BN, PKA on the N sublattice, hexagonal BN structure, bonded to 3 B, 192-atom cell at 0 K, at r2SCAN+rVV10's lattice, kicked along [0 -1 1 0.32], 63° from pointing at a bonded neighbour, on a line that passes 1.2 Å from the B atom 2.6 Å ahead, one trajectory after a recoil of 24.8 eV
functional: PBEsol on r2SCAN geometries
remark: not checked against measurements
stored defect energy after relaxation: 10.37 eV

AlF3, PKA on the F sublattice, α-AlF3 structure, bonded to 2 Al, 176-atom cell at 0 K, kicked along [-0.81 -0.19 1 0.1], 79° from pointing at a bonded neighbour, on a line that passes 0.8 Å from the F atom 3.3 Å ahead, one trajectory after a recoil of 35.7 eV
functional: HSE06 on r2SCAN geometries
remark: not checked against measurements; may depend on the cell's size, as an interstitial ended nearer an image of its vacancy
stored defect energy after relaxation: 5.49 eV

Si3N4, PKA on the N sublattice, β-Si3N4 structure, on a threefold axis, bonded to 3 Si, 182-atom cell at 0 K, kicked about 3° off [10-10], 6° from pointing at a bonded neighbour, on a line that passes 0.2 Å from the Si atom 1.7 Å ahead, one trajectory after a recoil of 46.9 eV
functional: RPBE on r2SCAN geometries
remark: not checked against measurements
stored defect energy after relaxation: 7.91 eV